{"compound": "asymmetric CSL boundary of fcc Cu with an N interstitial, Σ75, 52.2°, (3 -4 0)/(2 -11 10)", "system": "position 30 in the MLIP stability order of 90 sites (most stable = 1), coverage of 1.04 solute atoms per nm²", "method": "PBEsol + Landauer transport", "remark": "the same calculation in r2SCAN missed its lab check on pure metals' clean boundaries", "Δγ_GB (specific resistance change from the clean GB) [fΩ m²]": 0.12, "specific resistance [fΩ m²]": 0.315, "mean electron reflectance [%]": 26.9, "Landauer conductance per unit area [×10¹⁵ S/m²]": 0.8542}
{"compound": "polar Pca2₁ phase of HfO₂ with 12.5 cat.% La and compensating vacancies on 3.12% of O sites", "system": "unstressed, one Hf₂₈La₄O₆₂ SQS, +P to −P along the lowest unconstrained path located, 32 f.u. switched", "method": "r²SCAN", "remark": "not checked against measurements", "energy barrier for polarization reversal [meV per formula unit]": 86.8}
{"compound": "gas-phase dissociative electron attachment e⁻ + SiCl(NHMe) → SiCl⁻ + NHMe", "method": "PBE0-D3(BJ)//ωB97X-D3(BJ)", "remark": "not checked against measurements", "0 K thermochemical limit for the reaction [eV]": 2.84}
{"compound": "amorphous InGaZnO_x (In/Ga/Zn molar ratio 1/1/2)", "system": "O atom (bonded to 1 In, 1 Ga and 1 Zn; 3.20 Å from the defect) at an O vacancy holding one H (charge +1; as H on metal; the missing O was bonded to 1 In, 1 Ga and 1 Zn; nearest metals Ga at 1.6 Å, In at 2.1 Å, Zn at 2.4 Å, Zn at 3.2 Å and Zn at 3.3 Å)", "method": "LAK on r²SCAN geometries", "remark": "such values missed their lab check; a learned potential made the glass", "C_Q (e²qQ/h) of ¹⁷O [MHz]": 4.94}
{"compound": "RhCl(CO)₂* + AlCl₃* -> AlCl₄* + Rh(CO)₂* on Al/Rh-terminated RhAl (110)", "method": "rev-vdW-DF2", "remark": "this method puts whole depositions too far uphill", "ΔE_r (each adsorbed species calculated separately) [eV]": -0.31}
{"compound": "the gas-phase dissociation GaF3(SMe2) → GaF3 + Me2S", "method": "r²SCAN-D4//ωB97X-D3(BJ)", "remark": "not checked against measurements", "dissociation energy at 0 K [eV]": 1.43}
{"compound": "polar orthorhombic (Pca2_1) Hf₀.₅Zr₀.₅O₂, Al on 12.5% of cation sites, Si on 6.25% of cation sites, compensating O vacancies on 3.12% of O sites", "system": "σ = 0, single SQS configuration, Hf₁₃Zr₁₃Al₄Si₂O₆₂", "method": "r²SCAN", "remark": "not checked against measurements; the polar phase is strongly distorted; uncertain, as one strain is very soft", "B_H [GPa]": 158, "arithmetic mean of the Voigt and Reuss shear moduli [GPa]": 53}
{"compound": "amorphous InGaZnO₄", "system": "Ga atom (neighbours O at 1.81, 1.81 and 1.86 Å; nearest metal Ga at 3.16 Å; 1.88 Å from the defect) with the most spin in its sphere at an O vacancy (charge +1; the missing O was bonded to 2 In and 1 Ga; nearest metals In at 1.7 Å, Ga at 1.9 Å, In at 2.3 Å, Ga at 3.7 Å and Ga at 3.7 Å)", "method": "LAK on r²SCAN geometries", "remark": "a learned potential made the glass; this form is never the stable one in HSE06", "s-channel spin population in the atom's projector augmented-wave sphere [electrons]": 0.042, "atomic p spin population (PAW sphere) [electrons]": 0.062, "spin-up minus spin-down d occupation in the atom's PAW sphere [electrons]": 0.013}